Simulation summary

Task: estimate the r2SCAN+D3(BJ) result for Ti₃SSe₃Te₂ (space group P3m1).
Answer: volume 23.1 Å³/atom

Task: estimate the LMBJ result for Cu₂ZnSiSSe₃ (space group Cm).
Answer: mean electron mass 0.22 m_e

Q: What does DFT (r2SCAN) give for SiGe (space group P-4m2)?
A: The volume is 21.3 Å³/atom.

Task: estimate the hybrid DFT (HSE06) result for fergusonite YNbO₄ (space group C2/c) (-2.25% equibiaxial strain in (010)).
Answer: longest distance from Nb to its first shell of neighbours 1.904 Å and strain normal to the (010) plane 1.730 %